First-principles data

According to r2SCAN shifted to the HSE06 gap+SOC, RbCaSbCl6 (P312, No. 149) has a direct-transition absorption onset at α = 1 × 10⁴ cm⁻¹ of 4.06 eV, a computed energy difference ΔE (absorption onset minus band gap) of 0.00 eV, a direct-transition absorption onset at α = 10 × 10⁴ cm⁻¹ of 4.17 eV, a 589 nm absorption coefficient due to k-conserving transitions of 0.00 per μm and a maximum theoretical PV efficiency for a 0.5-micrometer-thick absorber (direct absorption only) of 0.0 %.
At the r2SCAN shifted to the HSE06 gap level, KSeO2F (P2_1/m, No. 11) shows a direct-transition absorption onset at α = 1 × 10⁴ cm⁻¹ of 4.90 eV, a computed energy difference ΔE (absorption onset minus band gap) of 0.02 eV, a direct-transition absorption onset at α = 10 × 10⁴ cm⁻¹ of 5.04 eV, a 589 nm absorption coefficient due to k-conserving transitions of 0.00 per μm and a maximum theoretical PV efficiency for a 0.5-micrometer-thick absorber (direct absorption only) of 0.0 %.
At the r2SCAN+rVV10 shifted to the HSE06 gap level, PS (P2_1/c, No. 14) shows a direct-transition absorption onset at α = 1 × 10⁴ cm⁻¹ of 3.39 eV, a computed energy difference ΔE (absorption onset minus band gap) of 0.24 eV, a direct-transition absorption onset at α = 10 × 10⁴ cm⁻¹ of 3.74 eV, a 589 nm absorption coefficient due to k-conserving transitions of 0.00 per μm and a maximum theoretical PV efficiency for a 0.5-micrometer-thick absorber (direct absorption only) of 1.7 %.
At the r2SCAN+rVV10 shifted to the HSE06 gap level, C9H13NO3 (P2_1, No. 4) shows a direct-transition absorption onset at α = 1 × 10⁴ cm⁻¹ of 4.63 eV, a computed energy difference ΔE (absorption onset minus band gap) of 0.03 eV, a direct-transition absorption onset at α = 10 × 10⁴ cm⁻¹ of 4.69 eV, a 589 nm absorption coefficient due to k-conserving transitions of 0.00 per μm and a maximum theoretical PV efficiency for a 0.5-micrometer-thick absorber (direct absorption only) of 0.0 %.
According to r2SCAN+rVV10 shifted to the HSE06 gap, Na2BiInCl6 (R3) has a direct-transition absorption onset at α = 1 × 10⁴ cm⁻¹ of 3.89 eV, a computed energy difference ΔE (absorption onset minus band gap) of 0.06 eV, a direct-transition absorption onset at α = 10 × 10⁴ cm⁻¹ of 3.91 eV, a 589 nm absorption coefficient due to k-conserving transitions of 0.00 per μm and a maximum theoretical PV efficiency for a 0.5-micrometer-thick absorber (direct absorption only) of 0.1 %.
At the r2SCAN+rVV10 shifted to the HSE06 gap level, C16H10N4O2 (P-1, No. 2) shows a direct-transition absorption onset at α = 1 × 10⁴ cm⁻¹ of 3.99 eV, a computed energy difference ΔE (absorption onset minus band gap) of 0.04 eV, a direct-transition absorption onset at α = 10 × 10⁴ cm⁻¹ of 4.09 eV, a 589 nm absorption coefficient due to k-conserving transitions of 0.00 per μm and a maximum theoretical PV efficiency for a 0.5-micrometer-thick absorber (direct absorption only) of 0.0 %.
At the r2SCAN shifted to the HSE06 gap level, Sr2Sn3O8 (P6_3mc, No. 186) shows a direct-transition absorption onset at α = 1 × 10⁴ cm⁻¹ of 4.17 eV, a computed energy difference ΔE (absorption onset minus band gap) of 0.52 eV, a direct-transition absorption onset at α = 10 × 10⁴ cm⁻¹ of 5.27 eV, a 589 nm absorption coefficient due to k-conserving transitions of 0.00 per μm and a maximum theoretical PV efficiency for a 0.5-micrometer-thick absorber (direct absorption only) of 0.0 %.
According to r2SCAN shifted to the HSE06 gap, Hf3GeO8 (I-42m, No. 121) has a direct-transition absorption onset at α = 1 × 10⁴ cm⁻¹ of 6.59 eV, a computed energy difference ΔE (absorption onset minus band gap) of 0.21 eV, a direct-transition absorption onset at α = 10 × 10⁴ cm⁻¹ of 6.76 eV, a 589 nm absorption coefficient due to k-conserving transitions of 0.00 per μm and a maximum theoretical PV efficiency for a 0.5-micrometer-thick absorber (direct absorption only) of 0.0 %.
According to r2SCAN+U shifted to the HSE06 gap, MgInVO4 (P41) has a direct-transition absorption onset at α = 1 × 10⁴ cm⁻¹ of 3.07 eV, a computed energy difference ΔE (absorption onset minus band gap) of 0.11 eV, a direct-transition absorption onset at α = 10 × 10⁴ cm⁻¹ of 3.14 eV, a 589 nm absorption coefficient due to k-conserving transitions of 0.00 per μm and a maximum theoretical PV efficiency for a 0.5-micrometer-thick absorber (direct absorption only) of 3.1 %.
According to r2SCAN+rVV10 shifted to the HSE06 gap, KAgThS3 (Cmcm, No. 63) has a direct-transition absorption onset at α = 1 × 10⁴ cm⁻¹ of 3.60 eV, a computed energy difference ΔE (absorption onset minus band gap) of 0.25 eV, a direct-transition absorption onset at α = 10 × 10⁴ cm⁻¹ of 3.92 eV, a 589 nm absorption coefficient due to k-conserving transitions of 0.00 per μm and a maximum theoretical PV efficiency for a 0.5-micrometer-thick absorber (direct absorption only) of 1.0 %.
At the r2SCAN+rVV10 shifted to the HSE06 gap level, C10H14N2O6S2 (P2_1/c, No. 14) shows a direct-transition absorption onset at α = 1 × 10⁴ cm⁻¹ of 3.74 eV, a computed energy difference ΔE (absorption onset minus band gap) of 0.00 eV, a direct-transition absorption onset at α = 10 × 10⁴ cm⁻¹ of 3.88 eV, a 589 nm absorption coefficient due to k-conserving transitions of 0.00 per μm and a maximum theoretical PV efficiency for a 0.5-micrometer-thick absorber (direct absorption only) of 0.4 %.
According to r2SCAN+rVV10 shifted to the HSE06 gap, C6H6BiCl4N3 (P-1) has a direct-transition absorption onset at α = 1 × 10⁴ cm⁻¹ of 4.00 eV, a computed energy difference ΔE (absorption onset minus band gap) of 0.12 eV, a direct-transition absorption onset at α = 10 × 10⁴ cm⁻¹ of 4.20 eV, a 589 nm absorption coefficient due to k-conserving transitions of 0.00 per μm and a maximum theoretical PV efficiency for a 0.5-micrometer-thick absorber (direct absorption only) of 0.0 %.
At the r2SCAN+rVV10 shifted to the HSE06 gap level, C28H24CoN6O8 (P-1) shows a direct-transition absorption onset at α = 1 × 10⁴ cm⁻¹ of 3.60 eV, a computed energy difference ΔE (absorption onset minus band gap) of 0.09 eV, a direct-transition absorption onset at α = 10 × 10⁴ cm⁻¹ of 5.57 eV, a 589 nm absorption coefficient due to k-conserving transitions of 0.00 per μm and a maximum theoretical PV efficiency for a 0.5-micrometer-thick absorber (direct absorption only) of 1.0 %.
According to r2SCAN+rVV10 shifted to the HSE06 gap, C10H22N4S2 (P2_1/c, No. 14) has a direct-transition absorption onset at α = 1 × 10⁴ cm⁻¹ of 5.98 eV, a computed energy difference ΔE (absorption onset minus band gap) of 0.06 eV, a direct-transition absorption onset at α = 10 × 10⁴ cm⁻¹ of 6.10 eV, a 589 nm absorption coefficient due to k-conserving transitions of 0.00 per μm and a maximum theoretical PV efficiency for a 0.5-micrometer-thick absorber (direct absorption only) of 0.0 %.
At the r2SCAN shifted to the HSE06 gap level, Cs2Sr2NpO6 (C2/m, No. 12) shows a direct-transition absorption onset at α = 1 × 10⁴ cm⁻¹ of 5.32 eV, a computed energy difference ΔE (absorption onset minus band gap) of 1.03 eV, a direct-transition absorption onset at α = 10 × 10⁴ cm⁻¹ of 5.39 eV, a 589 nm absorption coefficient due to k-conserving transitions of 0.00 per μm and a maximum theoretical PV efficiency for a 0.5-micrometer-thick absorber (direct absorption only) of 0.0 %.
At the r2SCAN+rVV10 shifted to the HSE06 gap level, C15H12F2O2 (P-1, No. 2) shows a direct-transition absorption onset at α = 1 × 10⁴ cm⁻¹ of 4.06 eV, a computed energy difference ΔE (absorption onset minus band gap) of 0.00 eV, a direct-transition absorption onset at α = 10 × 10⁴ cm⁻¹ of 4.06 eV, a 589 nm absorption coefficient due to k-conserving transitions of 0.00 per μm and a maximum theoretical PV efficiency for a 0.5-micrometer-thick absorber (direct absorption only) of 0.0 %.
According to r2SCAN+rVV10 shifted to the HSE06 gap, C8H8Cl4N4Zn (Cmcm, No. 63) has a direct-transition absorption onset at α = 1 × 10⁴ cm⁻¹ of 4.08 eV, a computed energy difference ΔE (absorption onset minus band gap) of 0.08 eV, a direct-transition absorption onset at α = 10 × 10⁴ cm⁻¹ of 4.17 eV, a 589 nm absorption coefficient due to k-conserving transitions of 0.00 per μm and a maximum theoretical PV efficiency for a 0.5-micrometer-thick absorber (direct absorption only) of 0.0 %.
At the r2SCAN shifted to the HSE06 gap level, SrAg2MgF6 (P2_1/c, No. 14) shows a direct-transition absorption onset at α = 1 × 10⁴ cm⁻¹ of 4.99 eV, a computed energy difference ΔE (absorption onset minus band gap) of 0.82 eV, a direct-transition absorption onset at α = 10 × 10⁴ cm⁻¹ of 6.99 eV, a 589 nm absorption coefficient due to k-conserving transitions of 0.00 per μm and a maximum theoretical PV efficiency for a 0.5-micrometer-thick absorber (direct absorption only) of 0.0 %.
At the r2SCAN shifted to the HSE06 gap level, LiTaAs2O6 (C2) shows a direct-transition absorption onset at α = 1 × 10⁴ cm⁻¹ of 5.20 eV, a computed energy difference ΔE (absorption onset minus band gap) of 0.08 eV, a direct-transition absorption onset at α = 10 × 10⁴ cm⁻¹ of 5.26 eV, a 589 nm absorption coefficient due to k-conserving transitions of 0.00 per μm and a maximum theoretical PV efficiency for a 0.5-micrometer-thick absorber (direct absorption only) of 0.0 %.
According to r2SCAN shifted to the HSE06 gap, Fr2AgGa3F12 (R-3m, No. 166) has a direct-transition absorption onset at α = 1 × 10⁴ cm⁻¹ of 6.12 eV, a computed energy difference ΔE (absorption onset minus band gap) of 1.44 eV, a direct-transition absorption onset at α = 10 × 10⁴ cm⁻¹ of 8.27 eV, a 589 nm absorption coefficient due to k-conserving transitions of 0.00 per μm and a maximum theoretical PV efficiency for a 0.5-micrometer-thick absorber (direct absorption only) of 0.0 %.
At the r2SCAN+rVV10 shifted to the HSE06 gap level, CsTbS2 (R-3m, No. 166) (remark: 4f levels left out) shows a direct-transition absorption onset at α = 1 × 10⁴ cm⁻¹ of 3.59 eV, a computed energy difference ΔE (absorption onset minus band gap) of 0.60 eV, a direct-transition absorption onset at α = 10 × 10⁴ cm⁻¹ of 3.74 eV, a 589 nm absorption coefficient due to k-conserving transitions of 0.00 per μm and a maximum theoretical PV efficiency for a 0.5-micrometer-thick absorber (direct absorption only) of 0.7 %.
At the r2SCAN shifted to the HSE06 gap level, CaV2TeO8 (C2/m, No. 12) shows a direct-transition absorption onset at α = 1 × 10⁴ cm⁻¹ of 2.94 eV, a computed energy difference ΔE (absorption onset minus band gap) of 0.30 eV, a direct-transition absorption onset at α = 10 × 10⁴ cm⁻¹ of 3.08 eV, a 589 nm absorption coefficient due to k-conserving transitions of 0.00 per μm and a maximum theoretical PV efficiency for a 0.5-micrometer-thick absorber (direct absorption only) of 4.6 %.
According to r2SCAN shifted to the HSE06 gap, SrTe3O8 (C2/c, No. 15) has a direct-transition absorption onset at α = 1 × 10⁴ cm⁻¹ of 4.07 eV, a computed energy difference ΔE (absorption onset minus band gap) of 0.21 eV, a direct-transition absorption onset at α = 10 × 10⁴ cm⁻¹ of 4.39 eV, a 589 nm absorption coefficient due to k-conserving transitions of 0.00 per μm and a maximum theoretical PV efficiency for a 0.5-micrometer-thick absorber (direct absorption only) of 0.0 %.
According to r2SCAN+rVV10 shifted to the HSE06 gap, LiHF (Fmmm, No. 69) has a direct-transition absorption onset at α = 1 × 10⁴ cm⁻¹ of 9.43 eV, a computed energy difference ΔE (absorption onset minus band gap) of 0.04 eV, a direct-transition absorption onset at α = 10 × 10⁴ cm⁻¹ of 10.05 eV, a 589 nm absorption coefficient due to k-conserving transitions of 0.00 per μm and a maximum theoretical PV efficiency for a 0.5-micrometer-thick absorber (direct absorption only) of 0.0 %.
According to r2SCAN+U shifted to the HSE06 gap, Ca4CoO6 (R-3c, No. 167) has a direct-transition absorption onset at α = 1 × 10⁴ cm⁻¹ of 3.17 eV, a computed energy difference ΔE (absorption onset minus band gap) of 0.15 eV, a direct-transition absorption onset at α = 10 × 10⁴ cm⁻¹ of 3.35 eV, a 589 nm absorption coefficient due to k-conserving transitions of 0.00 per μm and a maximum theoretical PV efficiency for a 0.5-micrometer-thick absorber (direct absorption only) of 3.0 %.
At the r2SCAN+rVV10 shifted to the HSE06 gap level, NaPbVO4 (P2_1/m, No. 11) shows a direct-transition absorption onset at α = 1 × 10⁴ cm⁻¹ of 4.92 eV, a computed energy difference ΔE (absorption onset minus band gap) of 0.37 eV, a direct-transition absorption onset at α = 10 × 10⁴ cm⁻¹ of 4.97 eV, a 589 nm absorption coefficient due to k-conserving transitions of 0.00 per μm and a maximum theoretical PV efficiency for a 0.5-micrometer-thick absorber (direct absorption only) of 0.0 %.
At the r2SCAN shifted to the HSE06 gap level, PbVO2(SeO3)F (Pbca, No. 61) shows a direct-transition absorption onset at α = 1 × 10⁴ cm⁻¹ of 4.09 eV, a computed energy difference ΔE (absorption onset minus band gap) of 0.04 eV, a direct-transition absorption onset at α = 10 × 10⁴ cm⁻¹ of 4.23 eV, a 589 nm absorption coefficient due to k-conserving transitions of 0.00 per μm and a maximum theoretical PV efficiency for a 0.5-micrometer-thick absorber (direct absorption only) of 0.0 %.
At the r2SCAN+rVV10 shifted to the HSE06 gap level, Nd3S2Cl5 (P2_1/c, No. 14) (remark: 4f levels left out) shows a direct-transition absorption onset at α = 1 × 10⁴ cm⁻¹ of 4.19 eV, a computed energy difference ΔE (absorption onset minus band gap) of 0.00 eV, a direct-transition absorption onset at α = 10 × 10⁴ cm⁻¹ of 4.50 eV, a 589 nm absorption coefficient due to k-conserving transitions of 0.00 per μm and a maximum theoretical PV efficiency for a 0.5-micrometer-thick absorber (direct absorption only) of 0.0 %.
At the r2SCAN shifted to the HSE06 gap level, LiScGa2Cl6 (P2_1/c, No. 14) shows a direct-transition absorption onset at α = 1 × 10⁴ cm⁻¹ of 4.23 eV, a computed energy difference ΔE (absorption onset minus band gap) of 0.23 eV, a direct-transition absorption onset at α = 10 × 10⁴ cm⁻¹ of 4.35 eV, a 589 nm absorption coefficient due to k-conserving transitions of 0.00 per μm and a maximum theoretical PV efficiency for a 0.5-micrometer-thick absorber (direct absorption only) of 0.0 %.
According to r2SCAN+U shifted to the HSE06 gap, BaSr2CrF8 (P-1, No. 2) has a direct-transition absorption onset at α = 1 × 10⁴ cm⁻¹ of 4.95 eV, a computed energy difference ΔE (absorption onset minus band gap) of 0.23 eV, a direct-transition absorption onset at α = 10 × 10⁴ cm⁻¹ of 9.08 eV, a 589 nm absorption coefficient due to k-conserving transitions of 0.00 per μm and a maximum theoretical PV efficiency for a 0.5-micrometer-thick absorber (direct absorption only) of 0.0 %.
At the r2SCAN+rVV10 shifted to the HSE06 gap level, GeOF2 (P2_1, No. 4) shows a direct-transition absorption onset at α = 1 × 10⁴ cm⁻¹ of 6.54 eV, a computed energy difference ΔE (absorption onset minus band gap) of 0.21 eV, a direct-transition absorption onset at α = 10 × 10⁴ cm⁻¹ of 7.18 eV, a 589 nm absorption coefficient due to k-conserving transitions of 0.00 per μm and a maximum theoretical PV efficiency for a 0.5-micrometer-thick absorber (direct absorption only) of 0.0 %.
At the r2SCAN+rVV10 shifted to the HSE06 gap level, C16H16O4S (P-1) shows a direct-transition absorption onset at α = 1 × 10⁴ cm⁻¹ of 2.91 eV, a computed energy difference ΔE (absorption onset minus band gap) of 0.06 eV, a direct-transition absorption onset at α = 10 × 10⁴ cm⁻¹ of 2.95 eV, a 589 nm absorption coefficient due to k-conserving transitions of 0.00 per μm and a maximum theoretical PV efficiency for a 0.5-micrometer-thick absorber (direct absorption only) of 5.5 %.